At the r2SCAN level, Ti15O14N7 (space group P-3) shows a V/N of 11 A^3/atom.
At the r²SCAN+rVV10 level, trigonal Ba2MgH6 (space group P-3m1) shows a V/N of 14 A^3/atom.
At the r2SCAN level, cubic Ac3Ru4Ge13 (space group Pm-3n) shows a V/N of 20 A^3/atom.
According to r²SCAN+rVV10, tetragonal MgAl2Te4 (space group I-4) has a V/N of 32 A^3/atom.
At the r²SCAN+rVV10 level, trigonal BaSrLaIn5As6 (space group P3m1) shows a V/N of 29 A^3/atom.
At the r²SCAN+U+rVV10 level, trigonal Co5(TeO6)(TeO3)2 (space group P3) shows a V/N of 13 A^3/atom.
According to HSE06, orthorhombic RaSn2O5 (space group Cmce) has a V/N of 15 A^3/atom.
At the r2SCAN level, tetragonal Ni3Cr2Te4 (space group P42/m) shows a V/N of 20 A^3/atom.